At the HSE06 hybrid DFT level, Ga2Al2As3Sb [P3m1, #156] shows a transverse elastic wave velocity in the polycrystal of 2.999 km/s and an elastic-constant Debye temperature T_D of 341.8 K. According to HSE06 hybrid DFT, ScIn3AlN5 [Imm2, #44] has a transverse elastic wave velocity in the polycrystal of 3.306 km/s and an elastic-constant Debye temperature T_D of 456.3 K. At the DFT (PBEsol) level, WCo4Al3 [I4/mmm, #139] shows a transverse elastic wave velocity in the polycrystal of 3.517 km/s and an elastic-constant Debye temperature T_D of 511.0 K. According to Stillinger-Weber (force field), Zn4SeSTe2 [Ama2, #40] has a transverse elastic wave velocity in the polycrystal of 2.546 km/s and an elastic-constant Debye temperature T_D of 290.9 K. According to DFT (PBEsol), PbGe3O8 [C2/m, #12] has a transverse elastic wave velocity in the polycrystal of 3.681 km/s and an elastic-constant Debye temperature T_D of 558.3 K. According to r2SCAN meta-GGA, ZrFeNi6 [P4/mmm, #123] has a transverse elastic wave velocity in the polycrystal of 3.170 km/s and an elastic-constant Debye temperature T_D of 462.6 K. At the DFT (PBEsol) level, NpSbSe [P4/nmm, #129] shows a transverse elastic wave velocity in the polycrystal of 2.176 km/s and an elastic-constant Debye temperature T_D of 250.2 K. At the r2SCAN meta-GGA level, InGaS2Se [Cm, #8] shows a transverse elastic wave velocity in the polycrystal of 1.942 km/s and an elastic-constant Debye temperature T_D of 219.7 K. At the r2SCAN meta-GGA level, InAlB2P4 [I-42m, #121] shows a transverse elastic wave velocity in the polycrystal of 4.507 km/s and an elastic-constant Debye temperature T_D of 580.6 K. At the r2SCAN meta-GGA level, Rb2LaInO4 [P2/m] shows a transverse elastic wave velocity in the polycrystal of 2.606 km/s and an elastic-constant Debye temperature T_D of 332.6 K. According to PET-OMat-S (machine-learned potential), ZnInGaSnN4 [Aem2] (Cm order with 100% unlike pairs) has a transverse elastic wave velocity in the polycrystal of 3.325 km/s and an elastic-constant Debye temperature T_D of 458.9 K. According to DFT (PBEsol), CaCrCl6 [R-3, #148] has a transverse elastic wave velocity in the polycrystal of 2.140 km/s and an elastic-constant Debye temperature T_D of 249.5 K.